{"formula": "the reaction CH3CH2I* → C2H5* + I* on Rh(111) precovered with 6.0 Cl per nm²", "case": "1.01 nm² cell", "xc": "optB88-vdW//rev-vdW-DF2", "remark": "the same calculation in rev-vdW-DF2 missed its lab check on clean surfaces' barriers; any barrier to entering the layer is left out", "apparent activation energy relative to the gas-phase reactant [eV]": -0.23}
{"formula": "the reaction Cu(acac)2* → Cu(CH3C(O)CHC(CH2)O)(acac)* + H* on Al-terminated θ-CuAl2(001) precovered with 16.4 H per nm²", "case": "1.83 nm² cell, acac: acetylacetonate", "xc": "RPBE//rev-vdW-DF2", "remark": "the barrier may be too high, as the path starts above the reactants' lowest state; the surface itself rearranges; the layer rearranges into a higher form than its reference, and a lower one may exist; may include a further rebuilding of the surface", "apparent activation energy relative to the gas-phase reactant [eV]": 0.90}